First-principles data

cubic CuPt7 (space group Fm-3m, cubic) was studied in r²SCAN + SOC (remark: not checked against measurements), where its product ρλ of resistivity and mean free path (constant mean free path) equals 5.89 ×10⁻¹⁶ Ω m².